Formula	Space group	System	Method	Remark	Surface energy [J/m²]
CaYPt2	P4/mmm, #123	(110) facet, film 9.8 angstroms in thickness	HISS+SOC	doubtful: it includes the strain energy of another functional's geometry	0.95